Calculated properties

| Compound | Case | Theory | Remark | Average inverse relaxation time for phonon-defect scattering at 2 THz [ns⁻¹] | Average inverse relaxation time for phonon-defect scattering at 3 THz [ns⁻¹] | Average inverse relaxation time for phonon-defect scattering at 4 THz [ns⁻¹] | Average inverse relaxation time for phonon-defect scattering at 6 THz [ns⁻¹] | Average inverse relaxation time for phonon-defect scattering at 8 THz [ns⁻¹] | Average inverse relaxation time for phonon-defect scattering at 12 THz [ns⁻¹] |
|---|---|---|---|---|---|---|---|---|---|
| 4H-silicon carbide | Mn<sub>Si</sub> defect, 1×10²⁰ defects per cm³ on Si k sites of the 4H polytype, -1 charge state, 4 unpaired electrons each, excluding scattering by free carriers | r²SCAN + T-matrix and Boltzmann transport | this method missed its lab check on dopants that give free carriers; the defect's scattering is probably a little low; leaves out scattering by the defect's spin or reorientation; rough, as its electronic state depends on the k-points; sensitive to a small gap between the defect's levels | 0.78 | 5.2 | 34 | 230 | 150 | 100 |